DFT results

| compound | space group | case | method | on-site force constant of Cd (in any direction) [eV/Å²] |
|---|---|---|---|---|
| zinc-blende GeSi | F-43m | Cd on Si's site, ordered model, charge -2 | DFT (r2SCAN) | 9.0 |